Calculated properties

Co1 Mn2 Ni1 (P4/mmm) / DFT (PBEsol) / density of states within about 0.4 eV of the Fermi level: 0.817 states/eV per atom / spin polarisation near the Fermi level: 33.32 % / largest spin moment on one atom: 3.184 μB
Al2 Cu1 Ti3 (P2/m), neutral Vac_Al center (site 1 of 3), 24-atom cell / DFT-LDA / density of states within about 0.4 eV of the Fermi level: 1.082 states/eV per atom
Ti5Sn3 (P6_3/mcm, #193), potassium substitutional on titanium (15-fold site), 1 out of 20 / SG4 / density of states within about 0.4 eV of the Fermi level: 0.948 states/eV per atom
Ag1 Ga12 Y3 (P4/mmm), neutral Ag_Y center (site 2 of 2), 32-atom cell / DFT (PBEsol) / density of states within about 0.4 eV of the Fermi level: 0.367 states/eV per atom
Ag1 Au2 In2 Sn1 (P-4m2) / DFT (PBEsol) (remark: doubtful) / density of states within about 0.4 eV of the Fermi level: 0.394 states/eV per atom
C3 Hf1 N3 Nb5 (P3m1), Zr_Hf center, 1 in 4 / N12 / density of states within about 0.4 eV of the Fermi level: 0.344 states/eV per atom
Au2 Pt1 (I4/mmm), neutral Vac_Pt center, 27-atom cell / r2SCAN+SOC / density of states within about 0.4 eV of the Fermi level: 0.497 states/eV per atom
ordered Sr2Mo0.5W0.5O4 (Cmmm) / r2SCAN meta-GGA / density of states within about 0.4 eV of the Fermi level: 0.251 states/eV per atom / spin polarisation near the Fermi level: -69.99 % / largest spin moment on one atom: 1.909 μB
Rh2Si (Pnma) / DFT-LDA / density of states within about 0.4 eV of the Fermi level: 0.675 states/eV per atom
NiSbO2 (C2221), neutral O vacancy, 32-atom cell / r2SCAN+rVV10 / density of states within about 0.4 eV of the Fermi level: 0.161 states/eV per atom / spin polarisation near the Fermi level: -31.61 % / net spin moment of the cell: 6.79 μB / largest spin moment on one atom: 1.122 μB
TaNb3Co8 (Imm2) / DFT (PBEsol) / density of states within about 0.4 eV of the Fermi level: 1.459 states/eV per atom / spin polarisation near the Fermi level: -4.48 % / largest spin moment on one atom: 0.350 μB / energy of mixing from TaCo2 and NbCo2 in the P63/mmc structure: 0.086 meV/atom
La3Cu4Al4 (I-42m), Zn substituting for Cu, 1 in 12 / vdW-DF3-opt2 / density of states within about 0.4 eV of the Fermi level: 0.554 states/eV per atom
La1 Pt4 Zn1 (Cmmm), Al_Zn center, 1 in 6 / HSE06 hybrid DFT / density of states within about 0.4 eV of the Fermi level: 0.318 states/eV per atom
Al2 La1 Pd2 (P4/nmm) / HISS / density of states within about 0.4 eV of the Fermi level: 0.571 states/eV per atom
Pt4 S10 Ti1 (P-3m1), neutral Vac_S center (site 4 of 5), 45-atom cell / rVV10 / density of states within about 0.4 eV of the Fermi level: 0.247 states/eV per atom
Mg1 Sc1 Zr2 (Pmm2), neutral Mg_Zr center (next to 4 Mg, 2 Sc and 6 Zr), 32-atom cell / DFT-LDA / density of states within about 0.4 eV of the Fermi level: 1.155 states/eV per atom